Simulation summary

We ran MACE-MPA-0 (machine-learned potential) on ReMgSr2S6 in I4/m, tetragonal (remark: doubtful: it relaxed to a cell whose proportions differ from the given one's by over 8%) and found that its bulk modulus is 66 GPa.
We ran PBEsol on a nanosheet of HfSiTe and found that its lowest optical phonon at the zone centre (negative if imaginary) is 59.69 cm⁻¹.